Calculated properties

| Compound | Case | Functional | Remark | Result |
|---|---|---|---|---|
| a-InGaZnO4 surface at a coverage of 6.9 OH/nm² | band of the antisymmetric Zr-O stretch of OH bonded to In and Zr (mixed with the bend of OH bonded to In and Zr; one mode per cell) at the reacting site after the step O-ZrCl3* + H2O → O-ZrCl2(OH)* + HCl (earlier: ZrCl4 binds at O-H and loses Cl as HCl), 1.2 nm² cell | rev-vdW-DF2 | not checked against measurements; one small patch, and a learned potential made the glass; other bonds also changed, which the equation doesn't show; the product may have lower forms | infrared intensity (per cell, field normal to the surface) 0.6 km/mol |
| β-Si3N4(0001) with 6.0 NH2 and 6.0 NH per nm² | band of the bend of NH bonded to two Si (mixed with the torsion of NH2 bonded to Si; the lower in wavenumber of 2 such; one mode per cell) at the reacting site after the step N-H* + HfCl4 → N-HfCl3* + HCl, 1.5 nm² cell | rev-vdW-DF2 | not checked against measurements; the product may have lower forms | infrared intensity (per cell, field normal to the surface) 0.4 km/mol |
| Ir(111) with a (2×2) O adlayer at quarter-monolayer coverage in fcc hollows | band of the C-C stretch of CH bonded to two C and Ru (mixed with the bend of CH bonded to two C and Ru; the higher in wavenumber of 2 such; 2 modes per cell) at the reacting site after the step RuCp2 → Ru(C5H5)* + C5H5*, 1.0 nm² cell | PBEsol | not checked against measurements; the product may have lower forms | infrared intensity (per cell, field normal to the surface) 0.3 km/mol |
| hydroxylated α-Al2O3(0001) surface with 15.3 bridging OH groups per nm² | band of the skeletal bend at CH bonded to two C and Ru (mixed with the antisymmetric Ru-C stretch of CH bonded to two C and Ru; one mode per cell) at the reacting site after the step O-H* + Ru(EtCp)2 → O-Ru(EtCp)* + EtCpH, 1.4 nm² cell | r²SCAN+rVV10 | not checked against measurements; the product may have lower forms | infrared intensity (per cell, field normal to the surface) 3.2 km/mol |
| Q³ α-cristobalite SiO2(101) surface (4.9 SiOH nm⁻²) | band of the antisymmetric deformation of CH3 bonded to C (mixed with the scissor of CH2 bonded to C and N; 13 modes per cell) at the reacting site after the step O-H* + Hf(NEt2)4 → O-Hf(NEt2)3* + HNEt2, 1.6 nm² cell | PBEsol | not checked against measurements; the product may have lower forms; rough, from few k-points | infrared intensity (per cell, summed over both in-plane directions) 76 km/mol |
| otherwise H-terminated Si(001)-2×1 | band of the Ge-H stretch of GeH bonded to Ge and two Si (one mode per cell) at the reacting site after the step SnH4(g) → SnH3* + H* (at the two atoms of one dimer (bare Ge and bare Ge)), 2.4 nm² cell | r²SCAN+rVV10 | not checked against measurements; the product may have lower forms | infrared intensity (per cell, field normal to the surface) 22 km/mol |
| adsorbate-free Mo(110) | band of the wag of H bonded to Mo and Si (mixed with the motion of the slab's own bonds; one mode per cell) at the reacting site after the step Si2H6 → SiH3* + SiH3*, 1.1 nm² cell | rev-vdW-DF2 | not checked against measurements; the product may have lower forms | infrared intensity (per cell, field normal to the surface) 1.1 km/mol |
| bare Ru(0001) | band of the C-H stretch of CH3 bonded to N (the 4th highest in wavenumber of 5 such; 2 modes per cell) at the reacting site after the step Hf(NMe2)4 → Hf(NMe2)3* + NMe2*, 1.0 nm² cell | PBEsol | not checked against measurements; the product may have lower forms | infrared intensity (per cell, field normal to the surface) 0.7 km/mol |
| (001) facet of monoclinic HfO2 hydroxylated to 7.6 bridging OH sites per nm² | band of the skeletal bend at Si bonded to three C and O (mixed with the rock of CH3 bonded to Si; one mode per cell) at the reacting site after the step O-H* + SiMe3(NMe2) → O-SiMe3* + HNMe2, 1.1 nm² cell | r²SCAN+rVV10 | not checked against measurements; the product may have lower forms; less sure, as it couples to atoms that were held | infrared intensity (per cell, field normal to the surface) 0.4 km/mol |
| hydroxylated wurtzite ZnO(0001), with 5.6 bridging OH per nm² | band of the Mo-O stretch of OH bonded to Mo and Zn (mixed with the skeletal bend at Zn bonded to four O; one mode per cell) at the reacting site after the step O-H* + MoO2Cl2 → O-MoO2Cl* + HCl, 1.1 nm² cell | rev-vdW-DF2 | not checked against measurements; the slab has an unscreened polarization field; the product may have lower forms | infrared intensity (per cell, field normal to the surface) 0.0 km/mol |
| (10-10) face of AlN whose topmost Al atoms each carry one OH and whose topmost N atoms each carry one H | band of the bend of OH bonded to Al and Hf (the lower in wavenumber of 2 such; one mode per cell) at the reacting site after the step O-H* + HfCl4 → O-HfCl3* + HCl, 0.9 nm² cell | PBEsol | not checked against measurements; the product may have lower forms; less sure, as it couples to atoms that were held | infrared intensity (per cell, field normal to the surface) 16 km/mol |
| bare anatase TiO2(101) | band of the symmetric Mo-O stretch of O bonded to Mo and Ti (one mode per cell) at the reacting site after the step MoO2Cl* → MoO2* + Cl* (earlier: MoO2Cl2 dissociates at its bond to Cl), 1.2 nm² cell | r²SCAN+rVV10 | not checked against measurements; the product may have lower forms | infrared intensity (per cell, field normal to the surface) 91 km/mol |
| bare W(110) | band of the bend of CH bonded to two C and two W (mixed with the bend of CH bonded to two C and three W; the 4th highest in wavenumber of 5 such; one mode per cell) at the reacting site after the step RuCp2 → Ru(C5H5)* + C5H5*, 1.1 nm² cell | PBEsol | not checked against measurements; the product may have lower forms | infrared intensity (per cell, field normal to the surface) 2.6 km/mol |
| dimerized Ge(100)-(2×1) slab with one Ge–OH and one Ge–H bond per dimer (all Ge–OH on the same side of the row) | band of the skeletal bend at Mo bonded to Cl and three O (mixed with the skeletal bend at Ge bonded to three Ge and O; the lower in wavenumber of 2 such; one mode per cell) at the reacting site after the step O-H* + MoO2Cl2 → O-MoO2Cl* + HCl, 1.3 nm² cell | PBEsol | not checked against measurements; the product may have lower forms | infrared intensity (per cell, field normal to the surface) 0.5 km/mol |